First-principles data

According to optB88-vdW//r²SCAN+rVV10, the reaction Mo(PhEt)2 → C16H19Mo* + H* (by C-H scission; Mo(PhEt)2 = bis(ethylbenzene)molybdenum) at a full inhibitor layer of trimethoxy(propyl)silane (bound by Si(nPr)(OMe)3 → SiC5H13O2* + CH2O* + ½ H2; 2.0 per nm²), less one molecule per cell, on clean (110) facet of Mo (1.54 nm² of surface per supercell) (remark: not checked against measurements) has a reaction energy from the separated reactants to the adsorbed products of -2.40 eV.